Simulation summary

Within r2SCAN, ordered In₀.₃₇₅Ga₀.₆₂₅Sb (space group P3m1) is found to have a calculated band gap of 0.0 eV.

RuPtGeSi (space group Pmc21) was studied in MACE-MPA-0 (machine-learned potential), where its lowest optical phonon at the zone centre (negative if imaginary) equals 72.06 cm⁻¹.

Within r2SCAN+D3(BJ), At2 Cs2 K2 O1 (space group I4/mmm) is found to have a mean electron mass of 0.30 electron masses.

Within HISS, Ni3 W1 (space group Pm3̄n) is found to have a density of states within about 0.2 eV of the Fermi level of 0.217 states/eV per atom.